DFT results

| Formula | Space group | Functional | Exfoliation energy [meV Å⁻²] |
|---|---|---|---|
| bismuth sulfide BiS2 | C2/m | r²SCAN+D3 | 29.8 |